DFT results

Within DD-r²SCAN, a magnesium atom occupying a zirconium lattice site in monoclinic ZrO2 (space group P2_1/c, no. 14) (spin magnetic moments of 1 and 0 μB in charge states +1 and 0, respectively) (remark: the same atoms are lower as another defect; such values missed their lab check) is found to have a 1D effective phonon energy ħΩ, charge +1, +1/0 CCD of 39 meV, a Franck–Condon relaxation energy in charge state 0 after a vertical transition from charge state +1 of 1.57 eV, a S (q = 0, from the q = +1 geometry) of 31, a 1D effective phonon energy ħΩ, charge 0, +1/0 CCD of 46 meV and an emission FWHM at 0 K for electron capture in charge state +1 of 0.65 eV.

The complex formed by an aluminum atom occupying a gallium lattice site and interstitial fluorine in InGaZnO4 (space group P2/m, no. 10) (cation-ordered cell, M = 1 μB at charge 0, M = 0 μB at charge -1) was studied in r2SCAN meta-GGA (remark: such values missed their lab check), where its 1D effective phonon energy ħΩ, charge 0, 0/-1 CCD equals 23 meV, its Franck–Condon relaxation energy in charge state -1 after a vertical transition from charge state 0 equals 0.48 eV, its S (q = -1, from the q = 0 geometry) equals 12, its 1D effective phonon energy ħΩ, charge -1, 0/-1 CCD equals 27 meV and its emission FWHM at 0 K for electron capture in charge state 0 equals 0.37 eV.

The complex formed by a fluorine atom occupying an oxygen lattice site and an oxygen monovacancy in quartz (SiO2) (space group P3_221, no. 154) (overall spin moment 0 μB when the defect charge is +3, 1 μB when it is +2, metastable arrangement when it is +3) was studied in r2SCAN meta-GGA (remark: one charge is never the lowest (negative U); the pair isn't bound at some charges; an unsure charge correction; one vibration describes it poorly; such values missed their lab check), where its 1D effective phonon energy ħΩ, charge +3, +3/+2 CCD equals 28 meV, its S (q = +2, from the q = +3 geometry) equals 69 and its 1D effective phonon energy ħΩ, charge +2, +3/+2 CCD equals 42 meV.

The complex formed by an aluminum atom occupying a hafnium lattice site and an oxygen monovacancy in baddeleyite-type HfO2 (at the O site with 3 Hf neighbors (average distance 2.08 Å), spin moment 1 μB in the +2 charge state and 0 μB in the +1 charge state, with the +1 charge state in a metastable structure) was studied in r2SCAN meta-GGA (remark: one charge would lose its carrier to a band; such values missed their lab check), where its 1D effective phonon energy ħΩ, charge +2, +2/+1 CCD equals 19 meV, its Franck–Condon relaxation energy in charge state +1 after a vertical transition from charge state +2 equals 1.42 eV, its S (q = +1, from the q = +2 geometry) equals 42, its 1D effective phonon energy ħΩ, charge +1, +2/+1 CCD equals 30 meV and its emission FWHM at 0 K for electron capture in charge state +2 equals 0.51 eV.